VScGe₂O₇ (#67); DFT (r2SCAN); largest spin moment on one atom 1.880 μB
LaNi2Cd4 (P42/mnm); DFT (PBE); largest spin moment on one atom 0.000 μB
Co₅HgO₈ (#216); PBE+U; largest spin moment on one atom 2.680 μB
cubic perovskite KMnF3 (Pm-3m); DFT (PBEsol); largest spin moment on one atom 4.367 μB; vs measured: ordered moment = 5.1 μB (perovskite, for Mn, neutron diffraction)
MnSbS₂Br (#12), alternating spin-up and spin-down (001) planes; WC+U; largest spin moment on one atom 4.370 μB
Fe₂ZrC (#225), cell parameters taken from TiFe₂C; DFT (r2SCAN); largest spin moment on one atom 0.030 μB
MoOS (#216); DFT (r2SCAN); largest spin moment on one atom 1.764 μB
ZnV₃O₆ (#65); PBE+U; largest spin moment on one atom 2.280 μB